Calculated properties

YK2Te2F (Cmmm, orthorhombic); PBEsol; E_form -1.66 eV/atom
RuNbSr2O6 (I4/m, tetragonal); PBE; E_form -2.42 eV/atom
CoZrScGe4 (Cmcm, orthorhombic); PBE; E_form -0.57 eV/atom
Ta2HfC2Si (P3m1, trigonal); MACE-MPA-0 (machine-learned potential); E_form -0.61 eV/atom
gamma-MoC (P-6m2); BLYP; E_form -0.22 eV/atom [observed: formation enthalpy = -8.4 kJ/mol (simple hexagonal, 298 K)]
Pb2RuTaO6 (Pmm2); LAK (remark: doubtful: it includes the strain energy of another functional's geometry); E_form -1.95 eV/atom
Tl9ScLu2 (P-3m1, trigonal); PET-MAD-S 1.6 (machine-learned potential); E_form -0.18 eV/atom
ZrSi2 (Cmcm); r²SCAN+rVV10 (remark: doubtful: it includes the strain energy of another functional's geometry); E_form -0.69 eV/atom [observed: formation enthalpy = -159 kJ/mol (298 K)]